Computed values

When Cd₂PtBa (Cmcm, #63) (DFT-r2SCAN optimised structure, a_0 < c_0 < b_0) is calculated with r²SCAN+SOC, the ρ₀λ product along a (constant mean free path approximation) is 15.5 ×10⁻¹⁶ Ω m², the ρ₀λ product along b (constant mean free path approximation) is 32.7 ×10⁻¹⁶ Ω m², the product of bulk resistivity and electron mean free path for current along c, with constant mean free path is 19.7 ×10⁻¹⁶ Ω m² and the ρλ product (constant mean free path, from the direction-averaged conductivity) is 20.6 ×10⁻¹⁶ Ω m². When Ni₄YSi (Cmmm, #65) (cell chosen so that a < b) is calculated with TASK (remark: not checked against measurements), the ρ₀λ product along a (constant mean free path approximation) is 14.8 ×10⁻¹⁶ Ω m², the ρ₀λ product along b (constant mean free path approximation) is 9.60 ×10⁻¹⁶ Ω m², the product of bulk resistivity and electron mean free path for current along c, with constant mean free path is 10.4 ×10⁻¹⁶ Ω m² and the direction-averaged ρ₀λ product (constant mean free path approximation) is 11.2 ×10⁻¹⁶ Ω m². We ran r²SCAN+SOC on Sc6Pb5 (Ibam) (r2SCAN structure, axes c < a < b) and found that its ρ₀λ product along a (constant mean free path approximation) is 61.4 ×10⁻¹⁶ Ω m², its ρ₀λ product along b (constant mean free path approximation) is 64.4 ×10⁻¹⁶ Ω m², its product of bulk resistivity and electron mean free path for current along c, with constant mean free path is 66.4 ×10⁻¹⁶ Ω m² and its ρλ product (constant mean free path, from the direction-averaged conductivity) is 64.0 ×10⁻¹⁶ Ω m². We ran r2SCAN meta-GGA on L10 ZnPt (r²SCAN geometry) and found that its ρ₀λ product along a (constant mean free path approximation) is 12.9 ×10⁻¹⁶ Ω m², its product of bulk resistivity and electron mean free path for current along c, with constant mean free path is 7.97 ×10⁻¹⁶ Ω m² and its ρλ product (constant mean free path, from the direction-averaged conductivity) is 10.7 ×10⁻¹⁶ Ω m². When AlAu (P2₁/m, #11) (r2SCAN-relaxed structure, b < a < c) is calculated with LAK, the ρλ product (constant mean free path, from the direction-averaged conductivity) is 13.6 ×10⁻¹⁶ Ω m². We ran LAK on Pt2Mo-type VNi2 (Immm) (remark: not checked against measurements) and found that its ρ₀λ product along a (constant mean free path approximation) is 4.18 ×10⁻¹⁶ Ω m², its ρ₀λ product along b (constant mean free path approximation) is 6.96 ×10⁻¹⁶ Ω m², its product of bulk resistivity and electron mean free path for current along c, with constant mean free path is 20.8 ×10⁻¹⁶ Ω m² and its direction-averaged ρ₀λ product (constant mean free path approximation) is 6.96 ×10⁻¹⁶ Ω m². We ran HSE06 hybrid DFT on rutile IrO₂ (r²SCAN geometry) and found that its ρ₀λ product along a (constant mean free path approximation) is 10.5 ×10⁻¹⁶ Ω m², its product of bulk resistivity and electron mean free path for current along c, with constant mean free path is 17.7 ×10⁻¹⁶ Ω m² and its ρλ product (constant mean free path, from the direction-averaged conductivity) is 12.1 ×10⁻¹⁶ Ω m². We ran LAK on BaPb (Cmcm) (r2SCAN structure, axes c < a < b) and found that its ρ₀λ product along a (constant mean free path approximation) is 54.5 ×10⁻¹⁶ Ω m², its ρ₀λ product along b (constant mean free path approximation) is 178 ×10⁻¹⁶ Ω m², its product of bulk resistivity and electron mean free path for current along c, with constant mean free path is 41.5 ×10⁻¹⁶ Ω m² and its ρλ product (constant mean free path, from the direction-averaged conductivity) is 62.4 ×10⁻¹⁶ Ω m². We ran LAK on hexagonal Pd₂Ge (P6̄2m, #189) (r²SCAN geometry) and found that its ρ₀λ product along a (constant mean free path approximation) is 19.5 ×10⁻¹⁶ Ω m², its product of bulk resistivity and electron mean free path for current along c, with constant mean free path is 13.6 ×10⁻¹⁶ Ω m² and its ρλ product (constant mean free path, from the direction-averaged conductivity) is 17.0 ×10⁻¹⁶ Ω m². When Re₃Ge₇ (Cmcm, #63) (r²SCAN geometry, a < b < c setting) is calculated with DFT (PBEsol), the ρ₀λ product along a (constant mean free path approximation) is 39.6 ×10⁻¹⁶ Ω m², the ρ₀λ product along b (constant mean free path approximation) is 93.3 ×10⁻¹⁶ Ω m², the product of bulk resistivity and electron mean free path for current along c, with constant mean free path is 107 ×10⁻¹⁶ Ω m² and the ρλ product (constant mean free path, from the direction-averaged conductivity) is 66.2 ×10⁻¹⁶ Ω m². We ran LAK on MoPt2-type Pt₂W (r²SCAN geometry, a < b < c setting) and found that its ρ₀λ product along a (constant mean free path approximation) is 5.13 ×10⁻¹⁶ Ω m², its ρ₀λ product along b (constant mean free path approximation) is 11.2 ×10⁻¹⁶ Ω m², its product of bulk resistivity and electron mean free path for current along c, with constant mean free path is 20.8 ×10⁻¹⁶ Ω m² and its ρλ product (constant mean free path, from the direction-averaged conductivity) is 9.03 ×10⁻¹⁶ Ω m². When Au₂Ca (Imma, #74) (r²SCAN geometry, a < b < c setting) is calculated with LAK, the ρ₀λ product along a (constant mean free path approximation) is 13.2 ×10⁻¹⁶ Ω m², the ρ₀λ product along b (constant mean free path approximation) is 23.2 ×10⁻¹⁶ Ω m², the product of bulk resistivity and electron mean free path for current along c, with constant mean free path is 15.0 ×10⁻¹⁶ Ω m² and the ρλ product (constant mean free path, from the direction-averaged conductivity) is 16.2 ×10⁻¹⁶ Ω m². We ran HSE06 hybrid DFT on IrTe₂ (C2, #5) (r2SCAN-relaxed structure, b < a < c) (remark: without dispersion, so weakly bound layers or chains may lie too far apart) and found that its ρλ product (constant mean free path, from the direction-averaged conductivity) is 36.5 ×10⁻¹⁶ Ω m². When RhV (P4/mmm, #123) (r²SCAN geometry) is calculated with r²SCAN+SOC (remark: the lattice has imaginary phonons at 295 K in one or more functionals), the ρ₀λ product along a (constant mean free path approximation) is 5.02 ×10⁻¹⁶ Ω m², the product of bulk resistivity and electron mean free path for current along c, with constant mean free path is 5.78 ×10⁻¹⁶ Ω m² and the ρλ product (constant mean free path, from the direction-averaged conductivity) is 5.25 ×10⁻¹⁶ Ω m². When Cu₈BaP₄ (I4/m, #87) (r²SCAN geometry) is calculated with LAK, the ρ₀λ product along a (constant mean free path approximation) is 32.0 ×10⁻¹⁶ Ω m², the product of bulk resistivity and electron mean free path for current along c, with constant mean free path is 12.6 ×10⁻¹⁶ Ω m² and the ρλ product (constant mean free path, from the direction-averaged conductivity) is 21.2 ×10⁻¹⁶ Ω m². We ran HSE06 hybrid DFT on InRhLi₂ (F4̄3m, #216) (r²SCAN geometry) and found that its product of bulk resistivity and electron mean free path, ρ₀λ, for constant mean free path is 10.6 ×10⁻¹⁶ Ω m². When AuYGe (P6₃mc, #186) (r²SCAN geometry) is calculated with r²SCAN+SOC, the ρ₀λ product along a (constant mean free path approximation) is 116 ×10⁻¹⁶ Ω m², the product of bulk resistivity and electron mean free path for current along c, with constant mean free path is 262 ×10⁻¹⁶ Ω m² and the ρλ product (constant mean free path, from the direction-averaged conductivity) is 142 ×10⁻¹⁶ Ω m². When YIrGe (Pnma) (r2SCAN structure, axes b < a < c) is calculated with HSE06 hybrid DFT, the ρ₀λ product along a (constant mean free path approximation) is 51.7 ×10⁻¹⁶ Ω m², the ρ₀λ product along b (constant mean free path approximation) is 30.1 ×10⁻¹⁶ Ω m², the product of bulk resistivity and electron mean free path for current along c, with constant mean free path is 38.1 ×10⁻¹⁶ Ω m² and the ρλ product (constant mean free path, from the direction-averaged conductivity) is 38.1 ×10⁻¹⁶ Ω m². We ran HSE06 hybrid DFT on 1H-AlCaSi (r²SCAN geometry) and found that its ρ₀λ product along a (constant mean free path approximation) is 16.9 ×10⁻¹⁶ Ω m², its product of bulk resistivity and electron mean free path for current along c, with constant mean free path is 25.9 ×10⁻¹⁶ Ω m² and its ρλ product (constant mean free path, from the direction-averaged conductivity) is 19.1 ×10⁻¹⁶ Ω m². When NiScP (Pnma, #62) (r2SCAN-relaxed structure, b < a < c) is calculated with LAK (remark: its Fermi surface is small, so slight doping could change this greatly), the ρ₀λ product along a (constant mean free path approximation) is 481 ×10⁻¹⁶ Ω m², the ρ₀λ product along b (constant mean free path approximation) is 177 ×10⁻¹⁶ Ω m², the product of bulk resistivity and electron mean free path for current along c, with constant mean free path is 388 ×10⁻¹⁶ Ω m² and the ρλ product (constant mean free path, from the direction-averaged conductivity) is 291 ×10⁻¹⁶ Ω m². When Sn₃Au₃K (Pmmn, #59) (r²SCAN geometry, a < b < c setting) is calculated with r2SCAN meta-GGA, the ρ₀λ product along a (constant mean free path approximation) is 17.8 ×10⁻¹⁶ Ω m², the ρ₀λ product along b (constant mean free path approximation) is 26.9 ×10⁻¹⁶ Ω m², the product of bulk resistivity and electron mean free path for current along c, with constant mean free path is 18.9 ×10⁻¹⁶ Ω m² and the ρλ product (constant mean free path, from the direction-averaged conductivity) is 20.5 ×10⁻¹⁶ Ω m². When CuHf₂Sb₃ (P4̄m2, #115) (r²SCAN geometry) is calculated with r2SCAN meta-GGA, the ρ₀λ product along a (constant mean free path approximation) is 14.4 ×10⁻¹⁶ Ω m², the product of bulk resistivity and electron mean free path for current along c, with constant mean free path is 37.7 ×10⁻¹⁶ Ω m² and the ρλ product (constant mean free path, from the direction-averaged conductivity) is 18.1 ×10⁻¹⁶ Ω m². We ran HSE06 hybrid DFT on Li₇Ge₂ (Cmmm, #65) (r2SCAN-optimized geometry with lattice parameters c < a < b) and found that its ρ₀λ product along a (constant mean free path approximation) is 60.8 ×10⁻¹⁶ Ω m², its ρ₀λ product along b (constant mean free path approximation) is 165 ×10⁻¹⁶ Ω m², its product of bulk resistivity and electron mean free path for current along c, with constant mean free path is 26.8 ×10⁻¹⁶ Ω m² and its ρλ product (constant mean free path, from the direction-averaged conductivity) is 50.2 ×10⁻¹⁶ Ω m². We ran DFT (PBEsol) on alpha-Al₁₁La₃ (r²SCAN geometry, a < b < c setting) and found that its ρ₀λ product along a (constant mean free path approximation) is 25.5 ×10⁻¹⁶ Ω m², its ρ₀λ product along b (constant mean free path approximation) is 23.4 ×10⁻¹⁶ Ω m², its product of bulk resistivity and electron mean free path for current along c, with constant mean free path is 24.2 ×10⁻¹⁶ Ω m² and its ρλ product (constant mean free path, from the direction-averaged conductivity) is 24.3 ×10⁻¹⁶ Ω m².